DFT results

formula  space group  functional  result
BiIn2Pd8  No. 12  r2SCAN  per-atom electron population of the occupied Bi(6s) states 1.7; barycentre of the filled part of the Bi 6s band referenced to the Fermi energy -11.43 eV; per-atom electron population of the occupied Bi(6p) states 3.0; barycentre of the filled part of the Bi 6p band referenced to the Fermi energy -4.25 eV
Zn2ZrSc  No. 63  r2SCAN  per-atom electron population of the occupied Sc(3d) states 2.1; barycentre of the filled part of the Sc 3d band referenced to the Fermi energy -1.54 eV; per-atom electron population of the occupied Zr(4d) states 3.6; barycentre of the filled part of the Zr 4d band referenced to the Fermi energy -1.59 eV; per-atom electron population of the occupied Zn(3d) states 9.9; barycentre of the filled part of the Zn 3d band referenced to the Fermi energy -7.19 eV
TiMnLaCaO6  No. 7  r²SCAN+U  net spin moment 0.00 μB/atom
tetragonal MoZnSr2O6  -  r2SCAN  electron band mass 2.00 m₀
Ga2Ag3Mg2  No. 12  r2SCAN  formation enthalpy -0.10 eV/atom
C15H24Cl2FeN24O8  No. 146  r²SCAN+rVV10  formation enthalpy 0.02 eV/atom
Rh5HfGe  No. 123  r2SCAN  Bader partial charge averaged over Hf sites 1.79 e; Bader partial charge averaged over Rh sites -0.44 e; Bader partial charge averaged over Ge sites 0.39 e
CePb2NaTe4  No. 10  r²SCAN+rVV10  absolute local spin moment on Ce including SOC 1.02 μ_B; total m_s (with SOC) 0.99 μB per formula unit